rev-vdW-DF2 predicts that HCOOH* → COOH* + H* on Mo(321) precovered with 7.2 Cl/nm² (supercell area of 1.11 nm²) (remark: this method missed its lab check on clean surfaces' barriers; the barrier may be too high, as the path starts above the reactants' lowest state) has a reverse reaction barrier with respect to separately adsorbed products of 1.13 eV and an ETS(covered) − ETS(clean), both relative to the gas phase of 0.98 eV.
optB88-vdW//rev-vdW-DF2 gives the reaction HCOOH* → HCO* + OH* on Ru(0001) precovered with 1.9 (MeCp) per nm² (supercell area of 1.59 nm²) (remark: the same calculation in rev-vdW-DF2 missed its lab check on clean surfaces' barriers; an adsorbed state may be short-lived) a reverse reaction barrier with respect to separately adsorbed products of 0.92 eV.
RPBE//rev-vdW-DF2 gives the reaction Al(CH3)F* → Al(CH3)* + F* on Al/Rh-terminated RhAl(110) precovered with 6.9 Al(CH3) per nm² (1.01 nm² cell) (remark: the surface itself rearranges; the layer rearranges into a higher form than its reference, and a lower one may exist; the saddle has no imaginary mode on a rigid slab) a reverse reaction barrier with respect to separately adsorbed products of 1.21 eV.
r2SCAN+rVV10//rev-vdW-DF2 predicts that the reaction HCl* → Cl* + H* on Si-terminated MnP-type RhSi(011) (axes b < a < c) precovered with 15.2 F per nm² (supercell area of 1.58 nm²) (remark: the same calculation in rev-vdW-DF2 missed its lab check on clean surfaces' barriers; the surface itself rearranges; the layer rearranges into a lower form than its reference; an adsorbed state may be short-lived; the layer has a lower arrangement that the search missed; may include a further rebuilding of the surface; the layer is metastable; only an estimate, as no saddle converged; a reactant or product has no intact minimum) has a reverse reaction barrier with respect to separately adsorbed products of 0.70 eV.
r2SCAN+rVV10//rev-vdW-DF2 predicts that decomposition of HCN* to CH* + N* on Al/Sc-terminated Al3Sc(111) preloaded with 12.1 N/nm² (supercell area of 1.16 nm²) (remark: the same calculation in rev-vdW-DF2 missed its lab check on clean surfaces' barriers; the surface itself rearranges; the layer rearranges into a higher form than its reference, and a lower one may exist; the layer rearranges into a lower form than its reference; the layer has a lower arrangement that the search missed; may include a further rebuilding of the surface) has a reverse reaction barrier with respect to separately adsorbed products of 2.42 eV.
r2SCAN+rVV10//rev-vdW-DF2 predicts that CNH* ⟶ CN* + H* on a 15.3 nm⁻² Si-precovered, Si-terminated IrSi(011) surface (b < a < c) (supercell area of 1.57 nm²) (remark: the same calculation in rev-vdW-DF2 missed its lab check on clean surfaces' barriers; the surface itself rearranges; the barrier may be far too high, as the path may not begin at the reactant's lowest pose; the layer is metastable) has a reverse reaction barrier with respect to separately adsorbed products of 1.64 eV.
optB88-vdW//rev-vdW-DF2 gives the reaction Al(CH3)3* → Al(CH3)2* + CH3* on Al-terminated RuAl(100) precovered with 1.9 dmbd per nm² (1.61 nm² cell, dmbd: 2,3-dimethylbutadiene) (remark: the same calculation in rev-vdW-DF2 missed its lab check on clean surfaces' barriers; the program warned about an electronic state) a reverse reaction barrier with respect to separately adsorbed products of 1.20 eV.
rev-vdW-DF2 gives the fragmentation of surface-bound SiH3SiH2 into SiH3 and SiH2 adsorbates on Si-terminated Mo3Si(110) after preadsorption of 5.9 × 10¹⁴ O atoms/cm² (supercell area of 1.35 nm²) (remark: this method missed its lab check on clean surfaces' barriers; the layer rearranges into a higher form than its reference, and a lower one may exist) a reverse reaction barrier with respect to separately adsorbed products of 0.66 eV and an ETS(covered) − ETS(clean), both relative to the gas phase of 0.28 eV.